Simulation summary

Task: estimate the optB88-vdW//r2SCAN+rVV10 result for the reaction [C4H9S]* + Hf(MeCp)2Me2 → Me* + [C4H9S]Hf(MeCp)2Me (Hf(MeCp)2Me2 = dimethylbis(methylcyclopentadienyl)hafnium) at a full inhibitor layer of butanethiol (bound by BuSH → C4H9S* + ½ H2; 6.1 per nm²), less one molecule per cell, on bare W(110) slab (slab cell with a surface area of 1.48 nm²) (remark: not checked against measurements; from a constrained structure, not a true saddle; the reference layer relaxed to a lower form).
Answer: TS energy relative to separated reactants 5.14 eV and activation barrier relative to the adsorbed state 6.05 eV

Task: estimate the r2SCAN+rVV10 result for the reaction Si2Cl6 → Si(SiCl3)Cl2* + Cl* at a full inhibitor layer of butanethiol (bound by BuSH → C4H9S* + ½ H2; 5.6 per nm²), less one molecule per cell, on clean TiN(100) surface (slab cell with a surface area of 1.78 nm²) (remark: not checked against measurements; from a constrained structure, not a true saddle; the inhibitors move aside, over an unknown barrier; the reference layer relaxed to a lower form; the top may be a constrained point on the way into the layer).
Answer: TS energy relative to separated reactants 0.94 eV and transition-state destabilization by the inhibitor (positive if raised), inhibited minus uninhibited surface at their respective best sites 3.88 eV

Task: estimate the optB88-vdW//r2SCAN+rVV10 result for the reaction O-[C3H9Si]* + NiCp2 → O-Ni(C5H5)* + [C3H9Si]C5H5 (NiCp2 = bis(cyclopentadienyl)nickel) at a full inhibitor layer of (dimethylamino)trimethylsilane (bound by SiMe3(NMe2) + H* → SiC3H9* + C2H7N; 0.7 per nm²) on methylated a-SiO<sub>2</sub> (SiOCH model) with 2.8 Si-CH<sub>3</sub> and 1.4 OH per nm² (slab cell with a surface area of 1.45 nm²) (remark: not checked against measurements; an unconfirmed saddle; its electronic state is in doubt; one patch of a glass that a learned potential made; the slab may have a lower form).
Answer: TS energy relative to separated reactants 2.00 eV and activation barrier relative to the adsorbed state 2.77 eV

Task: estimate the rev-vdW-DF2//r2SCAN+rVV10 result for the reaction TiI4 → TiI3* + I* at a full inhibitor layer of aniline (bound by aniline → C6H6N* + ½ H2; 5.4 per nm²), less one molecule per cell, on bare Cu(111) slab (slab cell with a surface area of 1.48 nm²) (remark: not checked against measurements).
Answer: TS energy relative to separated reactants 0.50 eV, activation barrier relative to the adsorbed state 0.94 eV, transition-state destabilization by the inhibitor (positive if raised), inhibited minus uninhibited surface at their respective best sites 2.58 eV and ΔE, separated reactants → adsorbed products -0.28 eV

Task: estimate the rev-vdW-DF2//r2SCAN+rVV10 result for the reaction AlCl3 → AlCl* + Cl* + Cl* at a full inhibitor layer of butanethiol (bound by BuSH → C4H9S* + ½ H2; 5.9 per nm²) on bare Mo(110) slab (slab cell with a surface area of 1.54 nm²) (remark: not checked against measurements; from a constrained structure, not a true saddle; the inhibitors move aside, over an unknown barrier; the top may be a constrained point on the way into the layer).
Answer: TS energy relative to separated reactants 1.89 eV

Q: What does r2SCAN+rVV10 give for the reaction [C8H17S]* + Hf(NMe2)4 → NMe2* + [C8H17S]Hf(NMe2)3 (Hf(NMe2)4 = tetrakis(dimethylamido)hafnium) at a full inhibitor layer of 1-octanethiol (bound by OctSH + OH* → C8H17S* + H2O; 4.2 per nm²) on a-HfO<sub>2</sub> with an OH site density of 6.7 sites/nm² (slab cell with a surface area of 1.19 nm²) (remark: not checked against measurements; a higher saddle may lie on the way; from a constrained structure, not a true saddle; one patch of a glass that a learned potential made)?
A: The TS energy relative to separated reactants is 1.95 eV and the activation barrier relative to the adsorbed state is 2.62 eV.

Task: estimate the optB88-vdW//r2SCAN+rVV10 result for the reaction [C2H5O]* + Ru(tmm)(CO)3 → [C2H5O]Ru(tmm)(CO)2* + CO (Ru(tmm)(CO)3 = tricarbonyl(trimethylenemethane)ruthenium) at a full inhibitor layer of ethanol (bound by EtOH + OH* → C2H5O* + H2O; 3.4 per nm²), less one molecule per cell, on OH-terminated a-MoO<sub>3</sub> (4.1 OH/nm²) as a model for molybdenum native oxide (slab cell with a surface area of 1.46 nm²) (remark: not checked against measurements; from a constrained structure, not a true saddle; one patch of a glass that a learned potential made).
Answer: TS energy relative to separated reactants 0.93 eV and activation barrier relative to the adsorbed state 1.84 eV

Task: estimate the rev-vdW-DF2//r2SCAN+rVV10 result for the reaction Al(iBu)3 → Al(iBu)2* + iBu* (Al(iBu)3 = triisobutylaluminium) at a full inhibitor layer of butanethiol (bound by BuSH → C4H9S* + ½ H2; 5.7 per nm²), less one molecule per cell, on bare Ru(0001) (1.57 nm² cell) (remark: not checked against measurements; from a constrained structure, not a true saddle).
Answer: TS energy relative to separated reactants 3.79 eV and activation barrier relative to the adsorbed state 4.48 eV

Q: What does HSE06-D3(BJ)//r2SCAN+rVV10 give for the reaction [C6H6N]* + MoCl5 → Cl* + [C6H6N]MoCl4 at a full inhibitor layer of aniline (bound by aniline + OH* → C6H6N* + H2O; 3.3 per nm²), less one molecule per cell, on hydroxylated (0001) surface of hexagonal La<sub>2</sub>O<sub>3</sub> with 10.0 OH groups per nm² (slab cell with a surface area of 1.20 nm²) (remark: not checked against measurements; its electronic state is in doubt; the slab has a lower form; the surface has many forms, and lower ones may exist)?
A: The TS energy relative to separated reactants is -1.55 eV.

Task: estimate the rev-vdW-DF2//r2SCAN+rVV10 result for the reaction O-H* + Zr(NMe2)4 → O-Zr(NMe2)3* + HNMe2 (Zr(NMe2)4 = tetrakis(dimethylamido)zirconium) on disordered RuO2 layer on Ru(0001), with 3.8 OH per nm² (a model of ruthenium's native oxide) (1.57 nm² cell) (remark: r2SCAN+rVV10 missed its lab check on barriers; its electronic state is in doubt; one patch of a glass that a learned potential made).
Answer: TS energy relative to separated reactants -2.94 eV

Q: What does optB88-vdW//r2SCAN+rVV10 give for the reaction O-H* + HfCl4 → O-HfCl3* + HCl at a full inhibitor layer of butylphosphonic acid (bound by BuPO3H2 → PC4H10O3* + H*; 2.8 per nm²), less one molecule per cell, on wurtzite-type CoO(0001) surface with a bridging OH coverage of 5.7 nm⁻² (model of the native oxide of Co) (slab cell with a surface area of 1.40 nm²) (remark: not checked against measurements; from a constrained structure, not a true saddle; this method nearly closes the oxide's gap)?
A: The TS energy relative to separated reactants is -1.59 eV, the activation barrier relative to the adsorbed state is 1.40 eV and the transition-state destabilization by the inhibitor (positive if raised), inhibited minus uninhibited surface at their respective best sites is 0.68 eV.

Q: What does r2SCAN+rVV10 give for the reaction [C4H9S]* + Ru(tmm)(CO)3 → [C4H9S]Ru(tmm)(CO)2* + CO (Ru(tmm)(CO)3 = tricarbonyl(trimethylenemethane)ruthenium) at a full inhibitor layer of butanethiol (bound by BuSH → C4H9S* + H*; 4.4 per nm²), less one molecule per cell, on bare NiSi(010), in the setting Pnma, whose b is the shortest axis (1.13 nm² cell) (remark: not checked against measurements; a spectator ligand has slipped on or left its metal; from a constrained structure, not a true saddle; the products lie above the transition state; the reference layer relaxed to a lower form; the slab has a lower form)?
A: The TS energy relative to separated reactants is 2.19 eV.

Task: estimate the HSE06-D3(BJ)//r2SCAN+rVV10 result for the reaction [C4H8O]H* + MoCl5 → [C4H8O]MoCl4* + HCl at a full inhibitor layer of butanal (bound by butanal + H* → C4H9O*; 3.0 per nm²), less one molecule per cell, on hydroxylated m-ZrO<sub>2</sub>(-111) slab carrying 4.5 bridging OH per nm² (slab cell with a surface area of 1.33 nm²) (remark: not checked against measurements; other bonds change too).
Answer: TS energy relative to separated reactants -1.28 eV, activation barrier relative to the adsorbed state 0.57 eV and E(separated products) − E(separated reactants) -2.29 eV

Q: What does r2SCAN+rVV10 give for the reaction HfCp2Cl2 → C10H9Cl2Hf* + H* (by C-H scission; HfCp2Cl2 = dichlorobis(cyclopentadienyl)hafnium) on bare Co(0001) slab (slab cell with a surface area of 0.84 nm²) (remark: this method missed its lab check on barriers)?
A: The TS energy relative to separated reactants is -1.11 eV.

Task: estimate the r2SCAN+rVV10 result for the reaction O-[C3H9Si]* + HfCl4 → O-HfCl3* + [C3H9Si]Cl at a full inhibitor layer of (dimethylamino)trimethylsilane (bound by SiMe3(NMe2) + H* → SiC3H9* + C2H7N; 3.3 per nm²) on Si0.5Ge0.5(100), with OH on each dimer's Si and H on its Ge, on alternate sides of the row (1.22 nm² cell) (remark: not checked against measurements; a higher saddle may lie on the way; one random arrangement of the alloy).
Answer: TS energy relative to separated reactants 2.31 eV and activation barrier relative to the adsorbed state 2.67 eV

Task: estimate the HSE06-D3(BJ)//r2SCAN+rVV10 result for the reaction Ru(EtCp)2 → C14H17Ru* + H* (by C-H scission, and then H2O leaves to the gas; Ru(EtCp)2 = bis(ethylcyclopentadienyl)ruthenium) at a full inhibitor layer of 3-hexyne (bound by hexyne + H* → C6H11*; 2.8 per nm²), less one molecule per cell, on Cu<sub>2</sub>O(100) with 5.6×10¹⁴ cm⁻² bridging OH (copper native oxide model) (slab cell with a surface area of 1.43 nm²) (remark: not checked against measurements).
Answer: TS energy relative to separated reactants 0.37 eV, activation barrier relative to the adsorbed state 1.57 eV, transition-state destabilization by the inhibitor (positive if raised), inhibited minus uninhibited surface at their respective best sites -0.08 eV, ΔE, separated reactants → adsorbed products 0.28 eV and E(separated products) − E(separated reactants) 0.18 eV